DFT results

We ran BEEF-vdW on orthorhombic Al2ZnAgCa (Imm2) and found that its density of states within about 0.2 eV of the Fermi level is 0.457 states/eV per atom. When LaSi2Al2 (I4/mmm) is calculated with vdW-DF3-opt2, the density of states within about 0.2 eV of the Fermi level is 0.537 states/eV per atom. We ran optB88-vdW on rhombohedral SnAu2Sb (R-3m) (+1.5% (11-20) biaxial strain) and found that its density of states within about 0.2 eV of the Fermi level is 0.499 states/eV per atom, its mean Fermi velocity is 9.405 10⁵ m/s, its energy relative to the unstrained cell is 2.655 meV/atom and its mean in-plane stress, positive in tension is 1.062 GPa. We ran r²SCAN on hexagonal Ni5Mo (P-62m) and found that its density of states within about 0.2 eV of the Fermi level is 1.114 states/eV per atom.